Calculated properties

PET-MAD-S 1.6 (machine-learned potential) gives MoNbAg₂Al₄ in Pmm2 (-2.4% biaxial strain parallel to (100), zero out-of-plane strain) a strain energy per atom of 18.34 meV/atom and an average in-plane stress (tensile positive) of -7.994 GPa.